Computed values

formula, case, theory, remark, "direct multiphonon electron capture cross-section at 300 K, charge state 0 [cm²]"
low quartz (SiO2), "S at the O position paired with interstitial H, M_tot = 1 μ_B at q = 0, M_tot = 0 μ_B at q = -1, metastable state at q = -1", HISS + one-dimensional multiphonon theory with HSE06 coupling, "one charge is never the lowest (negative U); one vibration describes it poorly; such values missed their lab check badly, and real capture can be far faster", 1.2e-14